Calculated properties

Crystal & System & Functional & Remark & Result \\
\hline
ZrO$_{2}$(-111) (monoclinic, hydroxylated, bridging OH at 4.5 nm⁻²) & surface O atom (bonded to Zr, and to Hf of the adsorbate; accepting an H bond from O; 0.4 Å above the adsorbate-free surface's top heavy atom) beside the adsorbed product of the step O-Hf(NMe2)3* + H2O → O-Hf(NMe2)2(OH)* + HNMe2 (earlier: Hf(NMe2)4 binds at O-H and loses NMe2 as HNMe2), coverage 0.75 per nm² & r²SCAN ΔSCF on r²SCAN+rVV10 geometries & its lab check passed, but had no case like this; the product may have lower forms & O 1s core-level binding energy (CLBE, from the surface's pre-adsorption vacuum level, aligned to one measured peak) 534.59 eV; O 1s CLS relative to the substrate component -0.07 eV; initial-state contribution to the substrate-referenced oxygen 1s binding-energy shift -0.18 eV; final-state (screening) contribution to the O 1s binding energy shift from the substrate line 0.11 eV \\
(001) facet of monoclinic-phase HfO$_{2}$, fluorinated to 7.6 bridging F per nm² & surface O atom (bonded to 2 Hf, and to B of the adsorbate; 0.1 Å below the adsorbate-free surface's top heavy atom) beside intact adsorbed BCl3, coverage 0.95 per nm² & r²SCAN ΔSCF on r²SCAN+rVV10 geometries & its lab check passed, but had no case like this; one of several forms of this termination; the surface is metastable, as it has a lower form; partly dissociated, with a bond stretched by over 18% & O 1s core-level binding energy (CLBE, from the surface's pre-adsorption vacuum level, aligned to one measured peak) 537.20 eV; O 1s CLS relative to the substrate component 0.76 eV; initial-state contribution to the substrate-referenced oxygen 1s binding-energy shift 0.17 eV; final-state (screening) contribution to the O 1s binding energy shift from the substrate line 0.59 eV \\
bare amorphous Al2O3 & surface O atom (bonded to 2 Al, and to Si of the adsorbate; 0.1 Å above the adsorbate-free surface's top heavy atom) beside reacted SiMe3Cl (split into C3H9Si (on O) and Cl (on Al)), coverage 0.90 per nm² & PBEsol ΔSCF on r²SCAN+rVV10 geometries & its lab check passed, but had no case like this; one small patch, and a learned potential made the glass; other products may be lower & O 1s core-level binding energy (CLBE, from the surface's pre-adsorption vacuum level, aligned to one measured peak) 537.73 eV; O 1s CLS relative to the substrate component 0.84 eV \\
amorphous SiO$_{2}$ surface with OH at an areal density of 4.1 nm⁻² & O atom (in ClOV; bonded to V; accepting an H bond from O) of the adsorbed product of the step O-H* + O-VOCl2* → (O)2VOCl* + HCl (earlier: VOCl3 binds at O-H and loses Cl as HCl), coverage 0.69 per nm² & r²SCAN ΔSCF on r²SCAN+rVV10 geometries & its lab check passed, but had no case like this; one small patch, and a learned potential made the glass; the surface is metastable, as it has a lower form; the product may have lower forms & O 1s core-level binding energy (CLBE, from the surface's pre-adsorption vacuum level, aligned to one measured peak) 537.56 eV; O 1s CLS relative to the substrate component -0.64 eV; initial-state contribution to the substrate-referenced oxygen 1s binding-energy shift 0.75 eV; final-state (screening) contribution to the O 1s binding energy shift from the substrate line -1.39 eV \\
bare wurtzite ZnO(10-10) & surface O atom (bonded to 2 Zn, and to Si of the adsorbate; level with the adsorbate-free surface's top heavy atom) beside reacted Si2H6 (split into H4Si2 (on O and Zn) and 2 × H (on Zn)), coverage 0.75 per nm² & PBEsol ΔSCF on r²SCAN+rVV10 geometries & its lab check passed, but had no case like this; other products may be lower & O 1s core-level binding energy (CLBE, from the surface's pre-adsorption vacuum level, aligned to one measured peak) 536.68 eV; O 1s CLS relative to the substrate component 1.07 eV \\